Computed values

When the Σ39 (752)[-111] symmetric tilt grain boundary in bcc Ta is calculated with DFT (r2SCAN) (remark: this method missed its lab check), the grain boundary energy is 1.352 J/m2 and the V_xs/A is 0.10 Å. We ran LAK on r2SCAN geometries on an O atom (bonded to 1 In and 3 Zn; 3.42 Å from the defect) at interstitial H (charge -1; as H on metal; nearest metals In at 1.9 Å, In at 2.0 Å, Zn at 3.1 Å, Zn at 3.3 Å and Zn at 3.5 Å) in amorphous In-Ga-Zn oxide (In:Ga:Zn = 2:1:2) (remark: such values missed their lab check; a learned potential made the glass; usually not the lowest form at this charge; includes a lasting rearrangement of the glass) and found that its ¹⁷O quadrupole coupling constant (C_Q) is -2.45 MHz. We ran DFT (r2SCAN) on Y-doped wurtzite Zn₀.₆₇Mg₀.₃₃O with Y on 8.33% of cation sites and charge-compensating vacancies on 4.17% of cation sites (stress-free, one quasi-random Zn26Mg16Y4O48 cell) (remark: not checked against measurements) and found that its piezoelectrically stiffened longitudinal sound velocity along the c axis is 6.39 km/s. We ran PBEsol ΔSCF on r2SCAN+rVV10 geometries on an O atom (in C5CrO5; bonded to C; one of 5 alike) of reacted Cr(CO)6 (split into C5CrO5 (on Cu) and CO (on Cu)) on bare Cu(111) surface (coverage 1.14 per nm²) (remark: not checked against measurements; other products may be lower) and found that its chemical shift of the oxygen 1s binding energy relative to oxygen bonded to carbon in Cr(CO)₆ vapour, corrected by adding the work function of the adsorbate-free surface is -2.79 eV. When the reaction (MeCp)* + O* → cyclo[C(CH2)CHCHCHCH]* + OH* on Ir(111) is calculated with harmonic transition-state theory on RPBE//rev-vdW-DF2 (remark: the barrier may be too low, as DFT didn't follow the whole path), the log10(k_f/s⁻¹) at 200 °C, per site at unit coverages is 2.2, the log10(k_f/s⁻¹) at 300 °C, per site at unit coverages is 4.0, the log10(k_f/s⁻¹) at 400 °C, per site at unit coverages is 5.4 and the log10 of the reverse rate constant in s⁻¹ at 300 °C, per site at unit coverages is 2.9. We ran ωB97M-V//r2SCAN+rVV10 on the reaction N-[C2H6ClSi]* + HfCl4 → N-HfCl3* + [C2H6ClSi]Cl at a full inhibitor layer of dichlorodimethylsilane (bound by SiMe2Cl2 + H* → SiC2H6Cl* + HCl; 2.6 per nm²), less one molecule per cell, on amorphous Si3N4 with 4.3 NH2 and 4.3 NH per nm² (1.16 nm² cell) (remark: not checked against measurements; an unconfirmed saddle; its edge-sharing tetrahedra may be unusually reactive; one patch of a glass that a learned potential made; the slab has a lower form) and found that its ΔE_TS (vs. separated reactants) is 1.52 eV and its E_TS − E_IS, with the adsorbed state as initial state (IS) is 3.37 eV. We ran DD-r2SCAN on the point defect Co_C in C (carbon) (Fd3̄m, #227) (in its lowest form at each charge) and found that its defect relaxation volume in charge state -1 at E_F = E_VBM is 8.7 Å3, its relaxation volume for q = -1, E_F at the CBM is 7.8 Å3, its strain derivative of the defect formation energy, dE_f/dε, for biaxial tension in the (001) plane, q = -1, E_F at the VBM is -454 meV/%, its minimum ∂E_form/∂ε over orientations, uniaxial tension along [110] with lateral relaxation, charge state -1, Fermi level at E_v is -271 meV/% and its max. dE_f/dε over orientations (uniaxial stress ∥ [110], tensile ε > 0, q = -1, E_F = E_VBM) is -178 meV/%. When the gas-phase reaction ZrCl(OMe)3 → Zr(OMe)3 + Cl is calculated with PBE0-D3(BJ) (remark: not checked against measurements), the bond dissociation energy at 298 K (as an enthalpy) is 497.5 kJ mol⁻¹ and the reaction entropy at 298 K and 1 bar is 151 J/(mol K). When an O atom (bonded to 1 In and 2 Zn; 3.60 Å from the defect) at interstitial H (charge -1; as H on metal; nearest metals Zn at 1.6 Å, In at 2.1 Å, Zn at 2.6 Å, Zn at 3.2 Å and Zn at 3.2 Å) in indium zinc oxide (amorphous, 1 In per 5 Zn) is calculated with DFT (r2SCAN) (remark: such values missed their lab check; a learned potential made the glass; usually not the lowest form at this charge; the sign means little, as η is near 1), the ¹⁷O quadrupole coupling constant (C_Q) is 3.56 MHz and the quadrupolar asymmetry parameter η_Q is 0.90. When the aqueous reaction H3PO4 + H10N6OSi4 (SMILES O[Si]12N[SiH]3N[SiH](N[SiH](N3)N1)N2) → H13N6O5PSi4 (SMILES N[SiH]1N[SiH]2N[SiH](N1)N[Si](O)(OP(=O)(O)O)N2) (undissociated molecules at 1 mol/L in pure water, no explicit solvent) is calculated with LC-ωPBE-D3(BJ)/SMD//B3LYP-D4 (remark: checked against only a few measurements), the free energy of reaction ΔG_r (T = 25 °C) is -140.9 kJ mol⁻¹. We ran r2SCAN+rVV10//rev-vdW-DF2 on splitting of chemisorbed Ta(CH₃) into adsorbed Ta(CH₂) and a hydrogen adatom on Si-terminated TaSi₂(101̄2) (remark: this method puts whole depositions too far uphill) and found that its reaction energy for separately adsorbed reactants and products is 0.28 eV. We ran HSE06 on r2SCAN geometries on an O atom (bonded to 1 In, 1 Ga and 1 Zn at 1.81 to 2.18 Å) in amorphous multicomponent oxide with In, Ga and Zn cations in a mole ratio of 4:2:3 (defect-free, quenched sample 2) (remark: such values missed their lab check; a learned potential made the glass) and found that its ¹⁷O quadrupole coupling constant (C_Q) is 4.19 MHz.